First-principles data

K2SrZn2Se2S2 (Cm) by PBEsol → mixing energy relative to K₂SrZn₂S₄ and K₂SrZn₂Se₄ in the C2/m structure 4.111 meV per atom, directionally averaged hole effective mass (harmonic mean) 0.778 m_e